When the gas-phase dissociative electron attachment e⁻ + GaCpMe2 → GaCpMe⁻ (rearranged) + CH3 is calculated with r2SCAN-D4//ωB97X-D3(BJ) (remark: not checked against measurements), the thermochemical threshold energy at 0 K is 1.37 eV.